First-principles data

t-HfO2 (101) slab in vacuum (P42/nmc, 6 cation layers), indexed on a 3.6 × 3.6 × 5.2 Å cell, bare, doped with 1 Nb for Hf and 1 N for O per 45 Å² cell, dopants in the middle layers by r²SCAN+rVV10 (remark: not checked against measurements; the doped film is only metastable) → shortest distance from Nb to N 1.86 Å, mean change in the bond vectors far from the dopants 0.04 Å